Computed values

According to MS1, a substitutional Al impurity at the Ni site in NiHfP₂ (No. 129) (1 of 8 replaced) has a density of states within about 0.4 eV of the Fermi level of 0.290 states/eV per atom.
According to optB88-vdW, a substitutional Nb impurity at the Zr site (next to 3 Ir and 4 P) in Zr₂IrP (No. 2) (1 of 16 replaced) has a density of states within about 0.4 eV of the Fermi level of 0.682 states/eV per atom.
At the HISS level, Fe substituting for Co in RhCoAl2 (Fm-3m) (1 in 8) shows a density of states within about 0.4 eV of the Fermi level of 0.137 states/eV per atom.
According to DFT (r2SCAN), AuGaS₂(112̄0) (No. 166) (3.6 Å thick film) has an ionization potential of 6.4 eV.
At the DFT-PBEsol level, neutral antisite Co on the La sublattice in LaCo (No. 194) (32-atom simulation cell) (remark: doubtful: the cell, or its vacuum, may be too small for this result) shows a net spin moment of the cell of 8.396 μB.
According to DFT (r2SCAN), Cd₂Si₂P₃As (No. 5) has a bulk modulus of 80 GPa.
According to DFT-PBEsol, the (10-11) surface of Ce2O2S (P-3m1) (12.1 Å film) has a work function of 2.3 eV.
At the hybrid DFT (HSE06) level, a neutral Sb-on-P antisite (site 3 of 3) in GaAlPSb (Pm) (24-atom cell, from the pure elements) (remark: doubtful: it includes the strain energy of another functional's geometry) shows a formation energy of 0.9 eV.
At the HSE12s level, a (100)-cut slab of Zr₂ZnAl (~11 Å slab cut parallel to {110} of the tetragonal parent structure, with In occupying the outermost Al sites) shows a work function of 4.0 eV.
According to hybrid DFT (HSE06), PdPtS₄ (No. 43) (remark: doubtful: it includes the strain energy of another functional's geometry) has a formation energy of -0.2 eV/atom.
At the HISS level, a neutral O vacancy (site 4 of 6) in a sheet of HBiSe2O6 (30-atom cell) (remark: doubtful) shows an electron affinity of 2.1 eV.
According to DFT (r2SCAN), the (110) surface of TaAu2Cu (P4mm) (4.1 Å film) has a mean distance to the nearest neighbour of 2.654 Å, a distance between the film's outermost nuclei of 2.269 Å and a shortest distance between two atoms of 2.586 Å.